- rhombohedral calcium aluminum bismuth oxide (Ca₂AlBiO₆) (R3, No. 146): r2SCAN meta-GGA low-frequency dielectric constant 11.2
- trigonal beryllium zinc selenide (BeZn₅Se₆) (P3m1, No. 156): PET-MAD-S 1.6 (machine-learned potential) (remark: without LO-TO splitting) ω_max(Γ) 522 cm⁻¹